Calculated properties

According to PBEsol + transition-state theory with r²SCAN vibrations, HfAl (Cmcm) (Hf excess of 0.2 at.%) (remark: the same calculation in r2SCAN missed its lab check on diffusion in compounds; a lower path may exist) has an Arrhenius activation energy of the b-axis mass-transport diffusion coefficient of complete formula units (not a tracer coefficient) at 300 °C of 4.99 eV, a log10[D_f.u. (cm² s⁻¹)] for net mass transport, not tracer diffusion, at 100 °C, ∥ b of -66.6, a log10[D_f.u. (cm² s⁻¹)] for net mass transport, not tracer diffusion, at 300 °C, ∥ b of -43.4 and a log10[D_f.u. (cm² s⁻¹)] for net mass transport, not tracer diffusion, at 400 °C, ∥ b of -36.9.
According to B2GP-PLYP-D3(BJ)//ωB97X-D3(BJ), the gas-phase ion-pair formation e⁻ + Si(OMe)3(OPh) → Si(OMe)3⁺ + OPh⁻ + e⁻ (remark: not checked against measurements) has a thermochemical threshold E_th(0 K) of 8.32 eV.
At the r2SCAN level, a Ga atom (neighbours O at 1.83, 1.85, 1.86 and 1.88 Å; nearest metal Zn at 2.83 Å; 2.54 Å from the defect) at interstitial H (charge 0; as H on metal; nearest metals Zn at 1.8 Å, Ga at 2.5 Å, Ga at 2.6 Å, Ga at 2.8 Å and Zn at 2.9 Å) in amorphous InGaZnO4 (remark: a learned potential made the glass; the structure isn't a minimum in HSE06; this method's Ga and In couplings were 30 to 70% too small in two measured radicals; the isotropic part lacks core polarization; this form is never the stable one in HSE06) shows an A_iso(⁶⁹Ga) of -34.4 MHz, a smallest-magnitude principal value of the ⁶⁹Ga hyperfine tensor of -33.7 MHz, a gallium-69 principal hyperfine parameter A of intermediate magnitude of -34.1 MHz and a principal value of A(⁶⁹Ga) with the largest magnitude of -35.5 MHz.
According to ωB97X-D3(BJ), gaseous ZnCl(NiPr2)⁺ (doublet, cation of: chloro(diisopropylamido)zinc) has a ZPE correction of 5.338 eV.
According to r2SCAN, zinc interstitial in amorphous Ta36Si14N50 (inserted into the largest voids, then relaxed, average over sites) (remark: this method missed its lab check; a learned potential made the glass; other atoms move most in some hops; the glass settled further at some sites; a lower path may be missing; single hops understate the barrier to diffusion) has a lowest single-hop migration barrier of 1.47 eV and a solution energy at the easiest hop's saddle against bulk Zn of 2.27 eV.
According to HSE06-D3(BJ)//r²SCAN+rVV10 with a CCSD(T) cluster correction, the etch step (*O)3TiF + HF(g) + H2O(g) → (*O)2TiF2···*OH + H2O(g) (HF adding across the Ti-O back bond, with H2O as the proton's relay; Ti in place of the reacting Si atom) on α-cristobalite SiO2(101) slab terminated by 4.9 single Si–OH groups per nm² of surface (lateral cell size: 1.63 nm²) (remark: not checked against measurements) has a ΔE_rxn with reactants and products at infinite separation of -0.54 eV and an energy of the adsorbed products relative to the separated reactants of -1.28 eV.
At the scalar-relativistic MP2 level, an isolated system of one neutral sodium atom and one neutral iodine atom (lowest-energy state found, with respect to the isolated atoms) (remark: not checked against measurements) shows a potential energy of interaction with the atoms 2 Å apart of -0.448 eV and a potential energy of interaction with the atoms 2.2 Å apart of -2.229 eV.
At the r²SCAN+rVV10 level, the reaction C2H5S* + H2 → EtSH + H* at a full inhibitor layer of ethanethiol (bound by EtSH → C2H5S* + ½ H2; 5.9 per nm²) on clean molybdenum (110) surface (1.54 nm² periodic slab model) (remark: this method missed its lab check on layers' densities and losses) shows a ΔE_rxn (separated reactants → adsorbed products) of 0.75 eV, a reaction energy between isolated reactants and isolated products of 1.58 eV and an E_des of the gaseous product of 0.83 eV.
According to ωB97M-V//ωB97X-D3(BJ), the gas-phase dissociative electron attachment e⁻ + Zr(OMe)4(NH3) → Zr(OMe)3(NH3)⁻ + OCH3 (remark: not checked against measurements; spin-contaminated) has a thermochemical threshold E_th(0 K) of 4.79 eV.
According to transition-state theory on ωB97M(2)//ωB97M-V, the gas-phase reaction Pb(OtBu)4 → Pb(OH)(OtBu)3 + Me2C=CH2 (remark: not checked against measurements) has a log10 of the high-pressure-limit rate constant in s⁻¹ at 200 °C of -11.3, a log10 of the high-pressure-limit rate constant in s⁻¹ at 300 °C of -6.7 and a log10 of the high-pressure-limit rate constant in s⁻¹ at 400 °C of -3.5.
At the HSE06-D3(BJ)//r²SCAN+rVV10 level, the reaction Ru(EtCp)(NC4H4) → C11H12NRu* + H* (by C-H scission; Ru(EtCp)(NC4H4) = (ethylcyclopentadienyl)(pyrrolyl)ruthenium) on Cu2O(100) with 5.6 bridging OH per nm² (a model of copper's native oxide) (1.43 nm² cell) (remark: r2SCAN+rVV10 missed its lab check on barriers) shows a barrier height measured from the adsorbed state of 1.74 eV and an E_TS relative to the separated reactants of 0.46 eV.
At the HISS level, N_Si in beta-Si3N4 (net magnetization 1 μB (q = -2), 0 μB (q = -3)) shows a mass-weighted displacement ΔQ between charge states -2 and -3 of 2.70 amu^½ Å and a largest single-atom relaxation between charge states -2 and -3 of 0.50 angstrom.
According to r2SCAN, a H_i-N_S pair in 2H-MoS2 (2H polytype, at the measured lattice, charge 0, C3v symmetry, local vibrational mode: the 2nd highest of 5, a bend or wag of H across its bond to N, 2-fold degenerate) has a fractional contribution of the defect's hydrogen atom to the kinetic energy of the mode of 0.88 and a fractional contribution of the defect's nitrogen atom to the kinetic energy of the mode of 0.12.
At the ωB97X-D3(BJ) level, gaseous SnCl2(NEtMe) (name: dichloro(ethylmethylamido)tin) shows a ZPE correction of 3.047 eV.
According to r²SCAN + harmonic transition-state theory, N hopping between interstitial positions in Nb (Im-3m) (N2 atmosphere at 1 bar, treated as a dilute solid solution with no compound precipitation) (remark: this method missed its lab check on diffusivities; beyond the dilute limit, so only a formal value) has a log₁₀[Φ/(atoms m⁻¹ s⁻¹)] at 100 °C of 37.1, a log₁₀[Φ/(atoms m⁻¹ s⁻¹)] at 400 °C of 28.6 and a log₁₀[Φ/(atoms m⁻¹ s⁻¹)] at 800 °C of 24.8.
According to ωB97M-V/SMD//B3LYP-D4 with no outer waters, the aqueous conversion of [Ru(C6H5O)(H2O)5]²⁺ (octahedral, doublet, ligand bound by 1 phenolic O) to [Ru(C6H6O)(OH)(H2O)4]²⁺ (octahedral, doublet, ligand bound by 1 phenolic OH) (balanced by liquid water; ligand, in any protonation state: phenolate) (remark: not checked against measurements) has a standard free energy change ΔG° at 25 °C of 31.1 kJ mol⁻¹.
At the optB88-vdW//PBE0-D3(BJ) level, the gas-phase reaction CH3NC(CH3)NCH2 → CH3CNCH3 + CH2N (remark: not checked against measurements) shows a ΔH_rxn at 298 K of 296.9 kJ mol⁻¹.
According to rev-vdW-DF2//r²SCAN+rVV10, the removal of one surface atom as Cu(g) on Br-covered Cu(100) at a coverage of 7.9 Br atoms/nm², starting from the clean surface (in-plane supercell area: 1.01 nm2) (remark: not checked against measurements; an upper bound) has a lowest removal energy found among the sites, with any ligands supplied by the surface of 3.91 eV.
At the RPBE//r²SCAN+rVV10 level, the reaction MoOCl4 → MoCl4* + O* on bare WC(0001), ending in W (0.88 nm² periodic slab model) (remark: not checked against measurements) shows a ΔE_rxn (separated reactants → adsorbed products) of -4.40 eV.
According to PBEsol ΔSCF on r²SCAN+rVV10 geometries, a C atom (bonded to 3 H and N; one of 2 alike) of intact adsorbed SiMe3(NMe2) on adsorbate-free Rh(111) (θ = 1.01 nm⁻²) (remark: its lab check passed, but had no case like this) has a C 1s core-level binding energy (CLBE, Fermi-level reference, aligned to one measured peak) of 285.24 eV.
According to scalar-relativistic PBE0, an isolated pair of neutral Ga and Sb atoms (lowest electronic state found, head-on collision, by centre-of-mass energy) (remark: not checked against measurements) has a minimum approach distance at an energy of 1 eV of 1.963 angstrom, a minimum approach distance at an energy of 3 eV of 1.833 angstrom, a minimum approach distance at an energy of 10 eV of 1.621 angstrom, a minimum approach distance at an energy of 30 eV of 1.382 angstrom, a minimum approach distance at an energy of 100 eV of 1.113 angstrom and a minimum approach distance at an energy of 300 eV of 0.886 angstrom.
At the LAK + Landauer transport level, Cu at the Σ5 [001] symmetric tilt grain boundary with (210) boundary plane in fcc Ir (solute in place of Ir, solute density per area 1.21 nm⁻²) (remark: the same calculation in r2SCAN missed its lab check on pure metals' clean boundaries; may not be converged) shows a ΔRA relative to the clean boundary of 0.125 fΩ m², a specific resistance of 0.609 fΩ m², a mean electron reflection probability of 55.2 % and a specific Landauer conductance (per unit area) of 0.9052 ×10¹⁵ S/m².
According to HSE06-D3(BJ)//r²SCAN+rVV10, the reaction Ga(acac)2* + F* + Hacac(g) → Ga(acac)3* + HF(g) at a top Ga atom (originally bonded to 5 F) on fivefold site of GaF3(01-12) (in-plane supercell area: 2.01 nm2) (remark: not checked against measurements; a state may be metastable) has a reaction energy ΔE for taking up the ligand of 1.07 eV.
At the HSE06 on r²SCAN geometries level, an O atom (bonded to 3 In; 3.67 Å from the defect) at interstitial H (charge +1; as a hydroxyl; nearest metals In at 2.7 Å, In at 2.7 Å, In at 2.8 Å, In at 3.1 Å and In at 3.3 Å) in amorphous In2O3 (remark: such values missed their lab check; a learned potential made the glass; includes a lasting rearrangement of the glass) shows a ¹⁷O C_Q of 4.92 MHz.